Calculated properties

DFT (r2SCAN) run on Hg3Mg2Te5 (R-3m) (remark: doubtful: it includes the strain energy of another functional's geometry) finished: energy of formation = -0.35 eV/atom
vdW-DF2 run on BeZnSnGeP4 (Aem2) (remark: doubtful: it includes the strain energy of another functional's geometry) finished: energy of formation = -0.17 eV/atom
DFT-PBEsol run on Ni2CuSn4 (R-3m) finished: energy of formation = -0.22 eV/atom
DFT (r2SCAN) run on SiGe7N16 (R-3) (remark: doubtful) finished: energy of formation = 0.04 eV/atom
DFT-PBEsol run on La2Ni3ZnSb4 (P-4m2) finished: energy of formation = -0.67 eV/atom
DFT-PBEsol run on LaAg3O4 (Pm-3n) finished: energy of formation = -1.14 eV/atom
DFT (r2SCAN) run on Cr2Ru5Rh5 (P-4m2) finished: energy of formation = 0.10 eV/atom
WC run on MgTiCl6 (R-3) finished: energy of formation = -1.78 eV/atom
r²SCAN+D3(BJ)-ATM run on Ba4BiO6 (R-3c) (remark: doubtful: it includes the strain energy of another functional's geometry) finished: energy of formation = -2.44 eV/atom
PET-OMat-S (machine-learned potential) run on Sn4SSeTe2 (C2/m) finished: energy of formation = -0.35 eV/atom
hybrid DFT (HSE06) run on HfTi2Cu (P4/mmm) (remark: doubtful: it includes the strain energy of another functional's geometry) finished: energy of formation = 0.03 eV/atom
DFT-PBEsol run on LuRh2Ni (P4/mmm) finished: energy of formation = -0.43 eV/atom
PET-OMat-S (machine-learned potential) run on Ti5Cr3 (P4/mmm) finished: energy of formation = 0.04 eV/atom
DFT-PBEsol run on Hf2InN (P63/mmc) finished: energy of formation = -1.18 eV/atom
MS-PBEl run on V6SnSb (Pm-3) finished: energy of formation = -0.23 eV/atom
PBEsol+D3(BJ) run on LuBiO3 (R3c) finished: energy of formation = -2.59 eV/atom